Compound; Symmetry; System; Theory; Remark; Ionization potential [eV]; experimental value
rutile O₂Sn(001) surface; -; 6.4 Å thick; vdW-DF-cx; -; 6.88; O2Sn (P42/mnm): ionisation energy = 7.9 eV (valence band maximum relative to vacuum)
CuPt-type AlInP₂(112̄0) surface; -; 4.0 Å thick; GGA-PBE; -; 5.75; -
SrSO3; P21/m; (010) surface, 7.9 Å film; GGA-PBEsol; -; 5.75; -
monoclinic N₅Sc₄Y(100) surface; #12; 18.8 Å thick; GGA-PBE; -; 3.81; -
GeSi2N4; P21/m; (010) surface, 7.4 Å film; r²SCAN; -; 6.02; -
rock-salt MgS(001) surface; #225; 5.2 Å thick; MS2; -; 5.99; -
orthorhombic GeSc₂SeTe₃(010) surface; #44; 14.5 Å thick; LDA; -; 4.76; -
monoclinic AlSe; #12; sheet, 4 layers thick; r²SCAN+D4; -; 5.11; -
tetragonal AlGaN₂(110) surface; #123; 16.6 Å thick; GGA-PBEsol; -; 4.40; -
InGaAsSb; Pmm2; (100) surface, 10.9 Å film; GGA-PBE; -; 4.56; -
α-AlNaO₂(112̄0) surface; -; 7.2 Å thick; PBEsol+D3(BJ); -; 4.79; -
trigonal CdMgO₄Zn₂(112̄0) surface; #156; 5.0 Å thick; GGA-PBE; -; 5.80; -
rhombohedral CdMgS₂(112̄0) surface; #160; 8.1 Å thick; r²SCAN+D4; -; 6.54; -
Hf₃S₂Se₄Te₂Zr; -; sheet; HSEsol; -; 5.51; -
MgCdSTe; P3m1; (11-20) surface, 4.3 Å film; PBEsol+D3(BJ); -; 6.15; -
monoclinic BiSbTe₃; #12; sheet, 2 layers thick; optB86b-vdW; -; 4.95; -
trigonal MoSeTe; #164; sheet, 2 layers thick; rev-vdW-DF2; -; 5.66; -
Al₂Ga₄SSe₅; -; sheet; PW91; doubtful; 6.02; -
rhombohedral CaN₂ScTl(112̄0) surface; #160; 5.1 Å thick; rev-vdW-DF2; -; 3.93; -
CdS; P63/mmc; (10-10) surface, 13.2 Å film; LDA; -; 5.91; CdS (P63mc): ionisation energy = 7.21 eV
Ga3PAs2; Imm2; (010) surface, 6.0 Å film; LDA; -; 5.26; -
B6P; R-3m; (0001) surface, 7.9 Å film; r²SCAN; -; 5.69; -
BiSb3Se4Te2; Pm; sheet, 1 layer; SCAN; -; 5.76; -
trigonal B₂NP(112̄0) surface; #156; 8.6 Å thick; GGA-PBEsol; -; 4.72; -
trigonal Ge₅Si(112̄0) surface; #156; H-passivated thin film, t = 4.0 Å; RPBE; -; 4.91; -
C₂Ca-I(110) surface; -; 10.8 Å thick; LAK; -; 5.26; -
β-N₄Si₃(0001) surface; #176; 5.8 Å thick; r²SCAN+D4; -; 6.35; -
monoclinic F₃GeTl; #11; sheet, 2 layers thick; HSE06@PBE; -; 6.62; -
trigonal CdHgS₄Zn₂(112̄0) surface; #156; 4.0 Å thick; vdW-DF-cx; -; 5.93; -
BiAlO3; C2/m; (100) surface, 11.8 Å film; HSE06@PBE; -; 6.90; -
trigonal Al₃AsN₂(112̄0) surface; #156; 6.5 Å thick; GGA-PBEsol; -; 4.56; -
rutile GeO₂(100) surface; #136; 8.9 Å thick; HSE06@PBE; -; 9.82; -